Computed values

| compound | space group | system | method | remark | result |
|---|---|---|---|---|---|
| nickel monosilicide | Pnma | Cd substituting for Ni (Cd(Ni)), chemical potentials bounded by the elemental phases or spontaneous vacancy formation, competing compounds not considered | PBEsol on r2SCAN geometries | not checked against measurements | heat of solution of bulk cadmium at the Ni-rich limit 3.51 eV; heat of solution of bulk cadmium at the Si-rich limit 2.33 eV |
| diffusion of the interstitial H along the Σ9 (221)[1-10] symmetric tilt grain boundary in CsCl-type RuAl | - | - | DFT (PBEsol) | not checked against measurements | diffusion barrier along [1-10] 0.40 eV; diffusion barrier along [11-4] 0.68 eV; minimum migration barrier over directions, relative to the bulk value 0.22 eV; migration barrier in the easiest direction minus the bulk's, plus the segregation energy -0.22 eV |
| β-gallium oxide | - | N–Ti defect pair (N(O)–Ti(Ga)), charge 0, on the O site with 3 Ga at 1.84 to 1.94 Å and the Ga site with 6 O at 1.94 to 2.07 Å, atom: Ti with 1 N at 1.80 Å and 5 O at 1.95 to 2.17 Å, part of the defect | r2SCAN ΔSCF | such values missed their lab check, which had only other elements | Ti 2p core-level binding energy shift relative to substitutional Ti on the Ga site in charge state +1 -1.48 eV; initial-state contribution to the Ti 2p core-level shift relative to substitutional Ti on the Ga site in charge state +1 -1.58 eV; final-state screening term in ΔEB(Ti 2p) relative to Ti_Ga(q = +1) 0.10 eV |
| initially adsorbate-free Mo(100) slab with S added at an areal density of 7.6 nm⁻² | - | recoil ejection of S from the surface, outermost surface S, 5-fold coordinated to Mo, kicked straight out along the normal, lateral cell area 0.79 nm², 0 K | RPBE on r2SCAN geometries | the same calculation in r2SCAN missed its lab check on differences between elements' cohesive energies | energy required to fully detach neutral S without re-optimisation of any atomic positions 4.97 eV |
| ordered Hf0.5Zr0.5O2 | Pc | C–Ga defect pair (C(O)–Ga(Hf)), polar orthorhombic phase, Hf and Zr in alternate (001) planes, charge +1, on the O site with 2 Hf at 2.12 to 2.24 Å and 2 Zr at 2.15 to 2.26 Å, atom: Ga with 4 O at 1.86 to 2.05 Å and 1 C at 1.93 Å, part of the defect | r2SCAN ΔSCF | such values missed their lab check, which had only other elements | Ga 2p core-level binding energy shift relative to substitutional Ga on the Hf site in charge state -1 -0.42 eV; initial-state contribution to the Ga 2p core-level shift relative to substitutional Ga on the Hf site in charge state -1 -0.14 eV; final-state screening term in ΔEB(Ga 2p) relative to Ga_Hf(q = -1) -0.28 eV |
| Ta2N | P-3m1 | free-standing 1.78 nm thick (10-10) film, 20 atomic layers, both faces Ta-terminated and cut 0.89 Å above the next Ta layer | RPBE on rescaled r2SCAN geometries | functionals differ widely on its moments | highest atom-resolved magnetic moment 0.00 μ_B |
| adsorbate-free Pt(111) surface | - | ordered monolayer of the phosphonic acid C6H2F5O3P (R-PO(OH)2 → RPO3H* + ½ H2, R = pentafluorophenyl), 3 × 10¹⁴ molecules/cm², 1 per cell | rev-vdW-DF2 | this kind of calculation missed its lab check | monolayer height, measured from the uncoated surface's highest atom to the molecules' highest atom with H omitted 8.2 Å |
| wurtzite aluminum nitride | - | Pt substituting for Al (Pt(Al)), charge 0, spin 3/2, about C3v symmetry, nucleus: N with 4 Al at 1.89 to 1.91 Å, 3.11 Å from the atom with the most spin | r2SCAN on HSE06 geometries | in a test radical the isotropic part was over 25% off the all-electron value | ¹⁴N isotropic hyperfine coupling constant 2.38 MHz; ¹⁴N anisotropic hyperfine constant b (A∥ = a + 2b) 0.51 MHz |
| antipolar Pbca-ZrO2 with 3.12% of the host cations replaced by zinc and 3.12% by tungsten | - | σ = 0, single SQS configuration, Zr30ZnWO64 | DFT (PBEsol) | not checked against measurements | smallest of the three pseudocubic lattice parameters 5.014 Å; intermediate pseudo-cubic cell parameter 5.066 Å; longest pseudocubic lattice parameter 5.236 Å |
| Bi interstitial in a-MoN | - | largest-void insertion with ionic relaxation, mean of the per-site values | DFT (r2SCAN) | a learned potential made the glass | Bader charge of Bi at the saddle point of the lowest-barrier hop 0.43 e; volume of the Bader basin of Bi at the easiest hop's saddle 22.5 Å³; local magnetic moment of Bi at the transition state of the lowest-barrier jump 0 μ_B; first-neighbor distance of Bi at the saddle of the hop with the lowest activation energy 2.44 Å |
| O substituting for N near the Si3N4/GaN interfaces on both polar faces | - | at a depth of 1.4 Å in GaN, measured from interface 1 between its Ga face (0001) and Si3N4 | hybrid DFT (HSE06) | one site in one model; one charge is only metastable; this method missed its lab check | thermodynamic charge transition level ε(+1/-1) referenced to the GaN valence band maximum 3.79 eV |
| intermediate of the gas-phase ligand exchange Sc(acac)3 + BH3 → ScH(acac)2 + BH2OC(CH3)(CHC(CH3)(O)) | - | singlet, with both the old and the new bonds; acac: acetylacetonate | ωB97X-D3(BJ) | - | molar entropy at 298 K and 1 bar referenced to the isolated reactants -157.6 J/(mol K); length of the additional Sc-B bond between the two reactants 2.80 Å; Mayer bond order of the additional Sc–B bond between the two reactants 0.14; overall charge on the first reactant's atoms by Hirshfeld (stockholder) partitioning 0.29 e |
| thermal ALD of Ru on Ru(10-11) from Ru(cymene)(chd), then N2H4 | - | doses: 10 Pa for 2 s then 100 Pa for 10 s, with 5 s purges, chd: 1,3-cyclohexadiene, cymene: p-cymene | a mean-field microkinetic model on optB88-vdW//rev-vdW-DF2 (worse than guessing on published processes) | this model missed its lab check; the model has no sink for the precursor's carbon, so any that stays limits growth; no growth of Ru, with solid C favoured; that may be false, as this functional puts deposition too far uphill | net Ru loading per cycle at T = 100 °C 0.00 atoms/nm²; net Ru loading per cycle at T = 200 °C 0.00 atoms/nm²; net Ru loading per cycle at T = 300 °C 0.11 atoms/nm² |
| V_O + 2H defect close to the interface of SiO2 on the polar faces of GaN | - | interface 1, GaN (0001) (Ga face)/amorphous SiO2, d = 0.7 Å into the SiO2 | hybrid DFT (HSE06) | one site in one model; a metastable level; this method missed its lab check | thermodynamic charge transition level ε(+2/+1) referenced to the GaN valence band maximum 2.46 eV; thermodynamic charge transition level ε(+1/0) referenced to the GaN valence band maximum 1.29 eV |
| bilayer of MoSiGeN4 (N-Si-N-Mo-N-Ge-N from the bottom) on WSi2N4 in AbBcBbA CaAbAaC stacking | - | sites labeled bottom to top, uppercase for anions and lowercase for cations, strained to the same lattice parameter | rev-vdW-DF2 | not checked against measurements | calculated band gap 1.45 eV |
| amorphous phase of InGaZnO4 | - | reaction Zn-O + CH3OH → Zn-OCH3 + H-O of one molecule with one Zn-O bond, at a single typical bond 1.99 Å long, where the attacked zinc has 5 Zn–O bonds and the leaving oxygen has 3 O–Zn and 1 O–Ga bonds, the reacting one at 101°, 105° and 132° to the others | r2SCAN+rVV10 | a learned potential made the glass; other bonds change too; a higher saddle may lie on the way | ΔE_ZPE at the TS (vs. free gas + empty glass) 0.11 eV |
| monoclinic hafnium oxide | - | Sn–Sr defect pair (Sn(Hf)–Sr(Hf)), charge -1, spin 1/2, about C1 symmetry, nucleus: O with 3 Hf at 2.05 to 2.12 Å, 2.71 Å from the atom with the most spin | hybrid DFT (HSE06) | this charge is never the stable one | p contribution to the site's PAW-sphere spin magnetisation 0.018 electrons |
| gas-phase abstraction Pt(MeCp)(CH3)3 + CH3 → Pt(cyclo[C(CH2)CHCHCHCH])(CH3)3 + CH4 | - | - | ωB97X-D3(BJ) | - | entropy change of the reaction at 298 K and 1 bar -7.4 J/(mol K) |
| amorphous oxide of In and Zn in the atomic ratio 1:5 | - | O atom (of a hydroxyl; neighbours Zn at 1.97 Å (which has 5 O), Zn at 2.05 Å (5 O), Zn at 2.09 Å (5 O); H at 0.969 Å; 0.97 Å from the defect) at interstitial H (charge +1; as a hydroxyl; nearest metals Zn at 2.4 Å, Zn at 2.5 Å, Zn at 2.5 Å, Zn at 2.6 Å and Zn at 2.6 Å) | r2SCAN with half a core hole | such values missed their lab check; a learned potential made the glass; includes a lasting rearrangement of the glass | shift in the O K-edge absorption threshold with respect to the same atom without the defect 1.67 eV; O K-edge XAS centroid shift vs. the same atom in the defect-free structure 1.75 eV |
| OH-terminated α-Al2O3(0001) with 15.3 bridging OH nm⁻² | - | band of the antisymmetric deformation of SiH3 bonded to O (mixed with the O-Si stretch of SiH3 bonded to O; 2 modes per cell) at the reacting site after the step O-H* + SiH3(NSi2H6) → O-SiH3* + disilazane, 1.4 nm² supercell | r2SCAN+rVV10 | such values missed their lab check in r2SCAN+rVV10; the product may have lower forms | intensity-weighted average harmonic wavenumber 957 cm⁻¹; harmonic vibrational frequency upon H-to-D isotopic substitution 694 cm⁻¹ |
| amorphous InGaZnO_x (In/Ga/Zn molar ratio 1/3/2) | - | O atom (of a hydroxyl; neighbours Zn at 1.95 Å (which has 5 O), In at 2.10 Å (6 O); H at 0.983 Å; 0.98 Å from the defect) at interstitial H (charge +1; as a hydroxyl; nearest metals Zn at 2.3 Å, In at 2.6 Å, Ga at 2.8 Å, Zn at 2.9 Å and Ga at 2.9 Å), spectrum broadened by 1 eV, photon energies calibrated using the experimental ZnO peak | LAK with a full core hole on r2SCAN geometries | such values missed their lab check; a learned potential made the glass; includes a lasting rearrangement of the glass | oxygen K-edge XAS onset (0.25 Mb cross-section threshold) 533.54 eV; spectral centroid Ec of the oxygen K-edge absorption in the range 528 to 548 eV 539.40 eV; O K-edge XAS peak position (only peak) 538.9 eV |
| gaseous Mo(EtCp)(CO)2 | - | name: dicarbonyl(ethylcyclopentadienyl)molybdenum | B2GP-PLYP-D3(BJ)//ωB97X-D3(BJ) | this method's mean absolute error is over its lab check's limit | AEA 1.86 eV |
| amorphous In-Ga-Zn oxide (In:Ga:Zn = 3:1:1) | - | In atom (bonded to 6 O; 3.74 Å from the defect) at an O vacancy (charge +2; the missing O was bonded to 2 In, 1 Ga and 1 Zn; nearest metals Zn at 2.3 Å, In at 2.5 Å, In at 2.7 Å, Ga at 2.9 Å and In at 3.1 Å) | DFT (r2SCAN) | not checked against measurements; a learned potential made the glass; without the cell's charged background, about 0.2 eV higher per unit of positive charge; with the core hole its sign may differ | initial-state In 1s binding energy relative to the average for indium in the defect-free film 0.18 eV; initial-state chemical shift of the In 1s XPS binding energy from the same atom's defect-free value 0.38 eV |
| amorphous InGaZnO_x (In/Ga/Zn molar ratio 2/1/2) | - | In atom (bonded to 5 O at 2.07 to 2.26 Å), undefected host, quenched structure no. 7 | r2SCAN with semicore states | such values missed their lab check, which had only other elements; a learned potential made the glass | ¹¹⁵In quadrupole coupling C_Q (eQV_zz/h) 408 MHz |